Computed values

r2SCAN meta-GGA run on CuNb2Se6, sheet finished: DOS within ~0.4 eV of EF = 0.347 states/eV per atom
HSE06 hybrid DFT run on Li2NbO3 (C2/m), (010) surface, 13.2 Å film finished: ionization energy = 4.39 eV
DFT (PBEsol) run on monoclinic Zn3Cd5Hg2Se2Te8 (Pm) finished: Cd4HgSeTe4–Zn4HgSeTe4 mixing energy (R3m endmembers as reference) = 9.994 meV atom⁻¹
DFT (PBEsol) run on monoclinic titanium trisulfide (P2_1/m), Pt incorporated on the Ti sublattice, 1/8 substitution (remark: doubtful: it includes the strain energy of another functional's geometry) finished: ΔE_sub = 4.31 eV
HSE06 hybrid DFT run on Y3RhGe3 (P-1), neutral Ge vacancy (next to 1 Ge, 1 Rh and 7 Y), 28-atom cell, from the pure elements (remark: doubtful: it includes the strain energy of another functional's geometry) finished: ΔEf = 3.16 eV
DFT (PBEsol) run on cubic Y2PdGa(110) surface (Fm-3m), 7.4 Å thick film finished: specific surface energy = 1.13 J/m2
DFT (PBEsol) run on tetragonal Sc2RhPd(110) surface (P4/mmm), 9.0 Å thick film finished: DOS within ~0.2 eV of EF = 0.671 states/eV per atom
HISS run on orthorhombic Pd4Au3(010) surface (Immm), 3.9 Å thick film finished: work function φ = 5.00 eV
TM run on tetragonal Nb4N5(100) surface (I4/m), 13.7 Å thick film finished: DOS within ~0.2 eV of EF = 0.333 states/eV per atom
HSE06 hybrid DFT run on Cs2ZnSi (Cmcm), neutral Cu interstitial, 32-atom cell finished: calculated widest gap in the density of states around EF = 0.583 eV, calculated energy of the lowest unoccupied state relative to the highest occupied state = 0.583 eV, net μ_spin per cell = 1 μB, largest atomic spin magnetic moment = 0.057 μB
r2SCAN+SOC run on monoclinic Pt3Cu2Al10 (C2/m), neutral Al interstitial, supercell size: 45 atoms finished: DOS within ~0.4 eV of EF = 0.315 states/eV per atom
r2SCAN+D3(BJ)-ATM run on Al2O3 (C2/c), (010) surface, 8.6 Å film finished: specific surface energy = 1.94 J/m2; vs experiment: Al2O3 (phase not stated): mean surface energy 0.905 J/m² (face)
DFT-LDA run on monoclinic NaCdSbS3(001) surface (C2/c), 16.5 Å thick film (remark: doubtful: it includes the strain energy of another functional's geometry) finished: specific surface energy = 0.21 J/m2
r2SCAN meta-GGA run on orthorhombic ScNi2Pt3 (Cmmm) (remark: doubtful: the cell and its end members may not have kept one structure) finished: ScNi5–ScPt5 mixing energy (P6/mmm endmembers as reference) = -114.4 meV atom⁻¹
MVS run on tetragonal PtCo3Al4 (P4/mmm) finished: DOS within ~0.4 eV of EF = 0.404 states/eV per atom
DFT (PBEsol) run on rhombohedral BaPdInGa(11-20) surface (R3m), 8.9 Å thick film finished: calculated E_gap = 0.00 eV